{"compound": "Zr6N", "space_group": "P-31m", "method": "r2SCAN", "remark": "without LO-TO splitting", "ω_max(Γ) [1/cm]": 484}